DFT results

formula & space group & theory & result \\
\hline
PdAuBi6 & R-3 & r2SCAN+rVV10 & optical reflectivity R at 450 nm 72 %; optical reflectivity R at 550 nm 74 %; optical reflectivity R at 633 nm 74 %; optical reflectivity R at 650 nm 74 % \\
Y₃Cu & P4/mmm & r2SCAN & main component Vzz of the EFG tensor at Cu -0.30 ×10²¹ V/m²; Cu quadrupolar asymmetry parameter ηQ 0.76; magnitude of the Cu quadrupole coupling constant 1.61 MHz; highest ν_NQR(Cu) 0.881 MHz \\